Calculated properties

According to one-shot HSE06 on r2SCAN+rVV10 orbitals and geometries, a free-standing (-111) film of 5 cation layers cut from monoclinic (P21/c) HfO2 (with 1 HF taken up on each face per 44 Å² cell) (remark: this method missed its lab check; sensitive to the arrangement of H; the k-mesh can miss a band edge) has an ionisation energy (from the bulk band edge, face with the higher vacuum level) of 8.33 eV and an ionisation energy (from the bulk band edge, face with the lower vacuum level) of 7.61 eV.

According to r2SCAN+rVV10, polar orthorhombic (Pca21) Hf0.5Zr0.5O2 with Ce on 25% of the cation sites (stress-free, one quasi-random Hf12Zr12Ce8O64 cell, single domain, axis 1 the long one and 3 along the polarization as counted from fluorite) has a clamped-ion elastic constant C33 of 415 GPa.

According to r2SCAN+rVV10, HF on the bare RuAl(110) surface (adsorbed without dissociation, 1.00/nm²) (remark: this method missed its lab check; at best metastable, as a reacted form is lower in r2SCAN+rVV10) has an adsorption energy (negative if bound) of -0.35 eV.

At the HSE06 on r2SCAN geometries level, an O atom (bonded to 1 In and 3 Zn at 2.05 to 2.11 Å) in amorphous InGaZnO<sub>4</sub> generated with a cooling rate of 270 K/ps (quenched structure 7, no defects) (remark: such values missed their lab check; a learned potential made the glass) shows a quadrupole coupling C_Q of ¹⁷O of -4.10 MHz.

According to scalar-relativistic r2SCAN, an isolated pair of neutral Ni and Pb atoms (lowest electronic state found, spin-unrestricted) has a net number of unpaired spins (0.8 Å apart) of 2, a net number of unpaired spins (0.9 Å apart) of 2, a net number of unpaired spins (1 Å apart) of 2, a net number of unpaired spins (1.1 Å apart) of 2, a net number of unpaired spins (1.2 Å apart) of 2 and a net number of unpaired spins (1.3 Å apart) of 2.

According to r2SCAN-D4//ωB97X-D3(BJ), cleavage of the AlCl2(C2H4)–Cl bond in gas-phase AlCl3(C2H4) (remark: not checked against measurements) has a bond dissociation energy at 0 K of 4.26 eV.

At the rev-vdW-DF2 level, the dissociation of adsorbed CHCHCHCH into adsorbed CHCHCHC and H on Ru(0001) (remark: this method missed its lab check) shows an activation barrier from the adsorbed reactant of 0.24 eV.

According to r²SCAN, the 28 Zn atoms in a-In–Ga–Zn–O with cation ratio In:Ga:Zn = 2:1:2 (quenched structure 4, no defects) (remark: not checked against measurements; a learned potential made the glass) has a standard deviation over atoms of the initial-state Zn 1s shift of 0.24 eV, a lowest initial-state Zn 1s binding-energy shift (relative to their mean) of -0.55 eV and a highest initial-state Zn 1s binding-energy shift (relative to their mean) of 0.47 eV.

At the HSE06-D3//r2SCAN+rVV10 level, NF3 adsorbed on α-cristobalite SiO2(101) with 4.9 Si-CH3 per nm² (coverage 0.61 per nm², intact) (remark: not checked against measurements; at best metastable, as a reacted form is lower in r2SCAN+rVV10) shows an adsorption energy (negative if bound) of -0.11 eV.

At the G0W0@r2SCAN + r2SCAN relaxation energies level, the point defect Ir<sub>Si</sub> in diamond cubic Si (remark: spin-orbit coupling matters here, and is left out; less sure for a partly filled d or f shell; not converged with the cell's size; not checked against measurements) shows a transition level above valence band (+1/0) of 0.66 eV. Measurements on Si (Fd-3m) find a defect level below the conduction band of 0.62 eV (for Ir, donor, substitutional, DLTS).

At the HSE level, the nitrogen-on-oxygen substitutional defect in amorphous indium-gallium-zinc oxide (In:Ga:Zn molar ratio of 3:2:1) (O site, originally CN = 4 with r(Ga–O) = 1.88, 1.89 Å and r(In–O) = 2.25, 2.29 Å) (remark: a learned potential made the glass; not checked against measurements, and a related check on crystals missed; one site in one model) shows a transition level above valence band (+1/-1) of 1.57 eV.

According to LAK on r2SCAN geometries, beta-Ga<sub>2</sub>O<sub>3</sub> (C2/m) containing 3.2×10²¹ sulfur atoms per cubic centimeter in place of 5.56% of its oxygen atoms (periodic array of neutral dopants, site beside 3 Ga (1 of them tetrahedral), at the undoped r2SCAN lattice, no spin-orbit coupling) (remark: not checked against measurements; the valence band edge is ill-defined) has a computed mean energy of the lowest impurity band in the gap (above the valence band edge) of 0.23 eV, a computed bottom of the lowest impurity band in the gap (above the valence band edge) of 0.04 eV, a computed top of the lowest impurity band in the gap (above the valence band edge) of 0.40 eV, a filling of the lowest impurity band in the gap of 100 %, a share on S of the lowest impurity band in the gap of 29 % and a share on S's neighbors of the lowest impurity band in the gap of 9 %.

According to r2SCAN+rVV10, wurtzite Al<sub>0.75</sub>Sc<sub>0.25</sub>N with 8.33% Ga on the cation sublattice (relaxed lattice parameters and positions (zero stress), one Al<sub>32</sub>Sc<sub>12</sub>Ga<sub>4</sub>N<sub>48</sub> SQS, no configurational averaging) has a mean Born effective charge of Al (perpendicular to c) of 2.61 e, a mean Born effective charge of Al (along c) of 2.73 e, a mean Born effective charge of Ga (perpendicular to c) of 2.65 e, a mean Born effective charge of Ga (along c) of 2.76 e, a mean Born effective charge of Sc (perpendicular to c) of 2.99 e and a mean Born effective charge of Sc (along c) of 3.25 e.

According to ωB97M-V/SMD//B3LYP-D4, aqueous-phase Si–O bond scission by HF + H<sub>3</sub>O⁺ in the SiO<sub>2</sub> model cluster Si(OH)F<sub>2</sub>-OSi(OH)<sub>3</sub> (3 extra explicit H2O, [preassociated etchant] = 1 M, associative alternative to the lowest-energy path found) (remark: this method missed its lab check) has a Gibbs energy barrier at 25 °C (largest rise from the reactants or any minimum reached first) of 46.6 kJ/mol.

At the LAK on r2SCAN geometries level, Si<sub>3</sub>Ge:Bi (P-4m2, [Bi] = 7.5×10²⁰ cm⁻³, 2.08% of Si sites) (ordered alloy, periodic array of neutral dopants, site beside 2 Si and 2 Ge, at the undoped r2SCAN lattice, site symmetry mm2, no spin-orbit coupling) (remark: not checked against measurements; another form is close in energy, and other methods may prefer it) shows a number of free electrons per dopant of 1.

At the r2SCAN+SOC + Boltzmann transport with a constant relaxation time level, orthorhombic Pd<sub>2</sub>Tl (Pnma) (r2SCAN cell and atomic positions, with c > a > b) (remark: the same calculation in r2SCAN missed its lab check on Hall coefficients for a constant mean free path; so anisotropic that a polycrystal's value can lie far from the mean) shows an ordinary weak-field Hall coefficient at 295 K (negative if electron-like) (field along a) of -0.035 ×10⁻¹⁰ m³/C, an ordinary weak-field Hall coefficient at 295 K (negative if electron-like) (field along b) of -0.965 ×10⁻¹⁰ m³/C, an ordinary weak-field Hall coefficient at 295 K (negative if electron-like) (field along c) of 3.96 ×10⁻¹⁰ m³/C and an ordinary weak-field Hall coefficient at 295 K (negative if electron-like) (averaged over directions) of 0.986 ×10⁻¹⁰ m³/C.